DFT results

Calculations on Ge_O (1-fold site) in α-vanadia (sublattice concentration 1/20) with vdW-DF yield a net spin moment of the cell of 4 μB and a largest spin moment on one atom of 0.869 μB.

With rVV10, we obtain for Bi_Si in SiSSe [C2/m] (sublattice concentration 1/12) (remark: doubtful: the moment doesn't fit the electron count, so bands are partly filled on this k-mesh) a net spin moment of the cell of 0.785 μB and a largest spin moment on one atom of 0.145 μB.

With r2SCAN+D3(BJ), we obtain for Sb substituting for Se (site 4 of 5) in Hf4S3Se5 [P3m1] (1 in 20) (remark: doubtful: the moment doesn't fit the electron count, so bands are partly filled on this k-mesh) a net spin moment of the cell of 0.556 μB and a largest spin moment on one atom of 0.191 μB.

With DFT (r2SCAN), we obtain for Ga_Mg in wurtzite magnesium selenide [P6_3mc] (sublattice concentration 1/24) a net spin moment of the cell of 1 μB and a largest spin moment on one atom of 0.269 μB.

With LAK, we obtain for neutral V_Sb in double perovskite AlSr2SbO6 (supercell of 40 atoms) (remark: doubtful) a net spin moment of the cell of 5 μB.

With r2SCAN+D3(BJ)-ATM, we obtain for Ag substituting for Sr in Sr2SnO4 [P42/ncm] (1 in 8) a net spin moment of the cell of 1 μB and a largest spin moment on one atom of 0.312 μB.

Calculations on a neutral O vacancy in Cr2TiO4 [C2/c] (28-atom cell) with DFT (r2SCAN) yield a net spin moment of the cell of 0.000 μB and a largest spin moment on one atom of 3.139 μB.

Calculations on Cu substituting for Fe in Ba3CaFe2O9 [P-3m1] (1 in 6) with r2SCAN+rVV10 (remark: doubtful: the cell isn't fully relaxed) yield a net spin moment of the cell of 3 μB and a largest spin moment on one atom of 2.381 μB.

Calculations on neutral V_P (site 1 of 3) in ordered In0.5Al0.5BP2 [Pmm2] (supercell of 32 atoms) with HLE17 yield a net spin moment of the cell of 0.998 μB and a largest spin moment on one atom of 0.250 μB.

Calculations on O_F (site 2 of 4) in barium tetrafluoridobromate(III) (BaBr2F8) [I-4] (sublattice concentration 1/32) with DFT (LDA) yield a net spin moment of the cell of 1 μB and a largest spin moment on one atom of 0.452 μB.

Calculations on Pt_Al in delafossite copper(I) aluminate [R-3m] (sublattice concentration 1/16) with r2SCAN+rVV10 yield a net spin moment of the cell of 1 μB and a largest spin moment on one atom of 0.584 μB.

Calculations on Si_B (site 3 of 5) in AlB5N6 [P3m1] (dopant: Si, 20%) with MS-B86bl (remark: doubtful) yield a net spin moment of the cell of 0.091 μB and a largest spin moment on one atom of 0.015 μB.

With DFT (r2SCAN), we obtain for Cd substituting for Mn (site 2 of 2) in CaMn2SnO6 [R3] (1 in 8) a net spin moment of the cell of 27 μB and a largest spin moment on one atom of 4.159 μB.

Calculations on Sb_Co in AlCoMn2 [F-43m] (sublattice concentration 1/8) with r2SCAN+rVV10 (remark: doubtful: the moment doesn't fit the electron count, so bands are partly filled on this k-mesh) yield a net spin moment of the cell of 69.33 μB and a largest spin moment on one atom of 3.899 μB.

Calculations on Ni_Co in In3Co2 [P-3m1] (sublattice concentration 1/12) with DFT-PBEsol (remark: doubtful) yield a net spin moment of the cell of 2.66 μB.

Calculations on N_O (next to 1 H and 1 S) in H2CoSO5 [C2/c] (dopant: N, 10%) with MS2 yield a net spin moment of the cell of 7 μB and a largest spin moment on one atom of 2.931 μB.

With DFT (r2SCAN), we obtain for Au_Si in orthorhombic magnesium silicon nitride [Pna2_1] (dopant: Au, 6.25%) a net spin moment of the cell of 3 μB and a largest spin moment on one atom of 0.652 μB.

With DFT-PBEsol, we obtain for Ca substituting for Rb in RbICl [P-1] (1 in 10) a net spin moment of the cell of 1 μB and a largest spin moment on one atom of 0.400 μB.

Calculations on neutral V_S (site 6 of 8) in ordered Hf0.5Zr0.25Ti0.25S2 [P3m1] (supercell of 36 atoms) with rVV10 yield a net spin moment of the cell of 1.93 μB and a largest spin moment on one atom of 0.489 μB.

With DFT (r2SCAN), we obtain for Ni_Pt (next to 1 Mn and 11 Pt) in Pt8Mn [I4/mmm] (sublattice concentration 1/24) (remark: doubtful) a net spin moment of the cell of 16.9 μB.

Calculations on neutral V_O (site 5 of 8) in Ti2SrO5 [C2] (supercell of 48 atoms) with r2SCAN+D3(BJ) yield a net spin moment of the cell of 2 μB and a largest spin moment on one atom of 0.653 μB.

With LDA+U, we obtain for Au_Ni in HNiOCl [Cm] (sublattice concentration 1/9) a net spin moment of the cell of 17 μB and a largest spin moment on one atom of 1.680 μB.

Calculations on a neutral O vacancy in Rb4IrO4 [I4/m] (36-atom cell) with DFT (r2SCAN) (remark: not the ground state; doubtful) yield a net spin moment of the cell of 8 μB and a largest spin moment on one atom of 1.281 μB.

Calculations on Ir substituting for Pt in PtMn [P4/mmm] (1 in 16) with hybrid DFT (HSE06) yield a net spin moment of the cell of 0.000 μB.

With hybrid DFT (HSE06), we obtain for a neutral Se vacancy in MnHgSe2 [P63/mmc] (32-atom cell) a net spin moment of the cell of 26.44 μB and a largest spin moment on one atom of 4.019 μB.

Calculations on neutral N_i in InTi3 [Fm-3m] (supercell of 32 atoms) with r2SCAN+rVV10 (remark: doubtful) yield a net spin moment of the cell of 20.78 μB.

With rev-vdW-DF2, we obtain for Ta_Sn (next to 6 Se) in SnHfS2Se2 [P3m1] (sublattice concentration 1/8) (remark: doubtful: the moment doesn't fit the electron count, so bands are partly filled on this k-mesh) a net spin moment of the cell of 0.559 μB and a largest spin moment on one atom of 0.187 μB.

With hybrid DFT (HSE06), we obtain for Ti_Cr (site 2 of 3) in chromium sesquiselenide (Cr2Se3) [P-31c] (sublattice concentration 1/16) a net spin moment of the cell of 46 μB and a largest spin moment on one atom of 3.248 μB.

Calculations on neutral Cu_Al in Al4InCuO8 [F-43m] (supercell of 56 atoms) with DFT (r2SCAN) yield a net spin moment of the cell of 2 μB and a largest spin moment on one atom of 0.540 μB.

Calculations on a neutral Li interstitial in CsCrVCl6 [P312] (27-atom cell) with SCAN+rVV10 yield a net spin moment of the cell of 19 μB and a largest spin moment on one atom of 3.299 μB.

With WC, we obtain for H_O (next to 4 Ca) in pyrochlore calcium pyrotantalate (sublattice concentration 1/28) (remark: doubtful) a net spin moment of the cell of 0.001 μB and a largest spin moment on one atom of 0.000 μB.

Calculations on S substituting for Br in LiBr [F-43m] (1 in 27) with DFT-PBEsol yield a net spin moment of the cell of 1 μB and a largest spin moment on one atom of 0.567 μB.